Simulation summary

When a molybdenum-on-germanium substitution (Mo_Ge) in rutile germanium dioxide (P4₂/mnm, No. 136) (charge 0, spin 1, about D2h symmetry, nucleus: Ge with 6 O at 1.88 to 1.90 Å, 3.45 Å from the atom with the most spin, mean of 4 alike) is calculated with DD-PBE0 on HSE06 geometries (remark: the isotropic part lacks core polarization), the isotropic ⁷³Ge hyperfine coupling a is -4.91 MHz and the axial ⁷³Ge hyperfine coupling b (A∥ = a + 2b) is -0.19 MHz.

We ran DD-PBE0 on HSE06 geometries on mercury at a substitutional site (Hg_Ge) in diamond-cubic germanium (at the measured lattice, charge -1, spin 1/2, about Cs symmetry, nucleus: Ge with 4 Ge at 2.45 Å, 3.94 Å from the atom with the most spin, mean of 2 alike) (remark: probably depends on the cell's size; sensitive to the k-mesh; the isotropic part lacks core polarization) and found that its isotropic ⁷³Ge hyperfine coupling a is -4.59 MHz and its axial ⁷³Ge hyperfine coupling b (A∥ = a + 2b) is -1.92 MHz.

We ran r2SCAN on HSE06 geometries on the germanium–aluminum complex (Ge_Zr–Al_Zr) in m-zirconia (charge 0, spin 1/2, about C1 symmetry, nucleus: Ge with 4 O at 1.80 to 1.83 Å, part of the defect, 2.7 Å from the atom with the most spin) (remark: a lower, rearranged state exists; the isotropic part lacks core polarization) and found that its isotropic ⁷³Ge hyperfine coupling a is 4.12 MHz and its axial ⁷³Ge hyperfine coupling b (A∥ = a + 2b) is 0.16 MHz.

When interstitial Mn in zinc-blende SiGe (F-43m) (an ordered alloy, charge +1, spin 2, about C3v symmetry, nucleus: Ge with 4 Si at 2.39 to 2.47 Å and 1 Mn at 2.83 Å, 2.83 Å from the atom with the most spin, mean of 3 alike) is calculated with DD-PBE0 on HSE06 geometries (remark: the isotropic part lacks core polarization), the isotropic ⁷³Ge hyperfine coupling a is -1.98 MHz and the axial ⁷³Ge hyperfine coupling b (A∥ = a + 2b) is 0.18 MHz.

When the yttrium–germanium complex (Y_La–Ge_La) in hexagonal lanthanum oxide (P-3m1, No. 164) (charge 0, spin 1/2, about Cs symmetry, nucleus: Ge with 4 O at 1.88 to 1.93 Å, part of the defect and with the most spin) is calculated with hybrid DFT (HSE06) (remark: this charge is never the stable one; the isotropic part lacks core polarization), the isotropic ⁷³Ge hyperfine coupling a is -706 MHz and the axial ⁷³Ge hyperfine coupling b (A∥ = a + 2b) is -12.8 MHz.

We ran PBEsol on HSE06 geometries on the germanium–boron complex (Ge_Si–B_C) in 4H-silicon carbide (4H polytype, charge 0, spin 1/2, on the hexagonal site of Si and the quasi-cubic site of C, about C1 symmetry, nucleus: Ge with 3 C at 1.94 to 1.99 Å and 1 B at 2.01 Å, part of the defect, 2.01 Å from the atom with the most spin) (remark: the isotropic part lacks core polarization) and found that its isotropic ⁷³Ge hyperfine coupling a is -3.95 MHz and its axial ⁷³Ge hyperfine coupling b (A∥ = a + 2b) is -5.02 MHz.

We ran r2SCAN on HSE06 geometries on Be on Ga's site next to Ge on Ga's site in β-Ga2O3 (C2/m) (charge +1, spin 1/2, on the Ga site with 4 O at a mean 1.84 Å and the Ga site with 4 O at a mean 1.84 Å, about C1 symmetry, nucleus: Ge with 4 O at 1.76 to 1.78 Å, part of the defect, 3.35 Å from the atom with the most spin) (remark: the isotropic part lacks core polarization) and found that its isotropic ⁷³Ge hyperfine coupling a is 0.45 MHz and its axial ⁷³Ge hyperfine coupling b (A∥ = a + 2b) is -0.06 MHz.

We ran r2SCAN on HSE06 geometries on Ge on Al's site next to Zr on Al's site in wurtzite AlN (P63mc) (charge +1, spin 1/2, about Cs symmetry, nucleus: Ge with 4 N at 1.85 to 1.89 Å, part of the defect, 3.35 Å from the atom with the most spin) (remark: this charge is never the stable one; the isotropic part lacks core polarization) and found that its isotropic ⁷³Ge hyperfine coupling a is -61.3 MHz and its axial ⁷³Ge hyperfine coupling b (A∥ = a + 2b) is -1.19 MHz.